Compound; Symmetry; Functional; Result; experimental value
Pd8Ga2Ge; Immm; r2SCAN; worst-axis ρ_0λ 16.6 ×10⁻¹⁶ Ω m²; -
CuMg14Ti; Amm2, orthorhombic; r2SCAN; "PDOS(E_F) of titanium 3d orbitals per eV per atom of Ti 1.94; PDOS(E_F) of copper 3d orbitals per eV per atom of Cu 0.077"; -
BaGaSn3; I4mm, tetragonal; r2SCAN; average interband contribution to Im(ε) in the 800–2500 nm range 19; -
IrLa3Mg3Pd2; P-62m, hexagonal; r2SCAN; "wavelength of the reflectance dip 510 nm; minimum reflectance of the dip 40 %"; -
LiLa2Rh4As3; P-4m2; r2SCAN; "reflectance (λ = 450 nm) 49 %; reflectance (λ = 550 nm) 45 %; reflectance (λ = 633 nm) 46 %; reflectance (λ = 650 nm) 45 %"; -
C12H15N3S; P-1; HSE06; "theoretical E_g (direct) 3.87 eV; bandgap calculated with spin–orbit coupling (SOC) 3.83 eV"; -
B2In2Rh6Sn3; P-62m, hexagonal; r2SCAN; Fermi-level DOS including spin-orbit effects 0.30 per eV per atom; -
SrCdMn2Cl8; P2/m; r2SCAN+U+rVV10; "m_h* along [101] 0.63 m0; hole effective mass along the b axis 8.7 m0; hole mass m_h at 4 degrees from [10−1] 14 m0"; -
Bi2ScTi2Zr; I4mm, tetragonal; r2SCAN; "minimum Ti–Ti interatomic distance 2.91 angstrom; shortest Ti–Bi bond length 2.94 angstrom; shortest Zr–Bi bond length 2.97 angstrom; shortest Sc–Bi bond length 2.98 angstrom"; -
CsDyGeI6; P312, trigonal; r2SCAN+rVV10; formation energy from the elements -1.19 eV per atom; -
Cl8Li2PbU; P-1, triclinic; r2SCAN+U shifted to the HSE06 gap; "static index of refraction (electronic only) 1.75; optical permittivity ε_opt 3.06; real part of the complex refractive index at 589 nm 1.78; Δn(λ → ∞) 0.078; birefringence at 589 nm 0.087; Abbe number (ν_d) 31"; -
beta-B3Si; -; r2SCAN+SOC; "spin splitting of the valence band 0.00 meV; linear-in-k valence-band spin-splitting parameter 0.00 eV Å; conduction-band spin splitting Δ_c 0.00 meV; spin-splitting parameter α of the conduction band 0.00 eV Å"; -
scheelite-type O4VY; -; r2SCAN shifted to the HSE06 gap; "static index of refraction (electronic only) 2.16; optical permittivity ε_opt 4.65; real part of the complex refractive index at 589 nm 2.22; Δn(λ → ∞) 0.113; birefringence at 589 nm 0.126; Abbe number (ν_d) 25"; "O4VY (I41/amd): size of the birefringence = 0.2268 (single crystal, at 589 nm, positive uniaxial); O4VY (tetragonal, I41/amd): refractive index = 2.1 (single crystal, average index)"
MgO12Pb4Ti2W; I4/mmm, tetragonal; r2SCAN; "average partial charge on lead by Bader partitioning 1.46 e; average partial charge on magnesium by Bader partitioning 1.77 e; average partial charge on titanium by Bader partitioning 2.33 e; average partial charge on tungsten by Bader partitioning 3.12 e; average partial charge on oxygen by Bader partitioning -1.28 e"; -
AgLa4Pt3; Pmm2, orthorhombic; r2SCAN; "n(Ag 4d) per atom summed over filled states 9.7; centre of gravity of the occupied Ag 4d states with respect to the Fermi energy -5.57 eV"; -
CdCl6Na2Pd; P1, triclinic; r2SCAN+rVV10; volume 24.0 Å3/atom; -
FeNiO12Ta4; Cmmm, orthorhombic; r2SCAN+U; "average spin moment per Ni atom including induced moments 2 μ_B; average spin moment per Fe atom including induced moments 4 μ_B"; -
Ba2NpS6Sn; P2_1/c, monoclinic; r2SCAN+rVV10; conduction-band effective mass 3.80 m0; -
AgNi2Y3; P4/mmm, tetragonal; r2SCAN; theoretical VBM–CBM gap 0.00 eV; -
K3O8PtTl3; R-3m, rhombohedral; r2SCAN shifted to the HSE06 gap; "theoretical offset of the absorption onset above the band gap 0.59 eV; direct absorption edge (α = 10 μm⁻¹) 3.29 eV; 589 nm absorption coefficient due to k-conserving transitions 0.00 per μm; ideal solar conversion efficiency of a 0.5 micron thick PV cell without phonon-assisted absorption 7.0 %"; -
C14H11NO3S; P-1, triclinic; r2SCAN+rVV10 shifted to the HSE06 gap; "static index of refraction (electronic only) 1.83; optical permittivity ε_opt 3.33; real part of the complex refractive index at 589 nm 1.89; Δn(λ → ∞) 0.252; birefringence at 589 nm 0.291; Abbe number (ν_d) 18"; -
Na2CeMgSe4; P2/m; r2SCAN+rVV10 shifted to the HSE06 gap; "refractive index at 589 nm at 31° to the c axis 2.70; refractive index n along [010] at λ = 589 nm 3.35; n(589 nm) at 12° from the a axis 3.39"; -
Na5O6W; C2/m, monoclinic; r2SCAN; "average Bader volume per Na atom 8.0 Å3; average Bader volume per W atom 8.7 Å3; average Bader volume per O atom 16.1 Å3"; -
Rb3Se8SnY3; R-3m, rhombohedral; r2SCAN+rVV10; "average partial charge on rubidium by Bader partitioning 0.80 e; average partial charge on yttrium by Bader partitioning 1.98 e; average partial charge on tin by Bader partitioning 1.40 e; average partial charge on selenium by Bader partitioning -1.22 e"; -
CrInMgS4; Imma, orthorhombic; r2SCAN shifted to the HSE06 gap; "theoretical offset of the absorption onset above the band gap 0.37 eV; direct absorption edge (α = 10 μm⁻¹) 3.17 eV; 589 nm absorption coefficient due to k-conserving transitions 0.00 per μm; ideal solar conversion efficiency of a 0.5 micron thick PV cell without phonon-assisted absorption 6.1 %"; -
BeCaFP; P4/nmm, tetragonal; r2SCAN; bandgap (r2SCAN, SOC not included) 1.71 eV; -
AgAu6Pt; P4/mmm, tetragonal; r2SCAN; "average Bader volume per Pt atom 17.5 Å3; average Bader volume per Ag atom 15.0 Å3; average Bader volume per Au atom 17.5 Å3"; -
Rb3Hg2F9; P-3m1; r2SCAN shifted to the HSE06 gap; "theoretical offset of the absorption onset above the band gap 0.00 eV; direct absorption edge (α = 10 μm⁻¹) 0.68 eV; 589 nm absorption coefficient due to k-conserving transitions 15 per μm; ideal solar conversion efficiency of a 0.5 micron thick PV cell without phonon-assisted absorption 12.9 %"; -
BaGeSi; P2_13, cubic; r2SCAN; "average partial charge on barium by Bader partitioning 1.25 e; average partial charge on germanium by Bader partitioning -0.75 e; average partial charge on silicon by Bader partitioning -0.50 e"; -
Nb3Ru; Fm-3m, cubic; r2SCAN; "bare intraband plasma frequency ħω_p 5.91 eV; lowest plasmon energy 10.92 eV; LSPR quality factor −ε′/ε″ (λ = 633 nm) 0.31; opaque-surface solar absorptance α_sol 30 %; T_lum (film thickness 10 nm) 13 %; average interband contribution to Im(ε) in the 800–2500 nm range 70"; -
BeZr; Cmcm, orthorhombic; r2SCAN; bulk modulus K 108 GPa; -
Zr2GeSiTe2; P-4m2; r2SCAN+rVV10; "shortest Ge–Si bond length 2.63 angstrom; shortest Zr–Ge bond length 2.84 angstrom; shortest Zr–Te bond length 2.94 angstrom"; -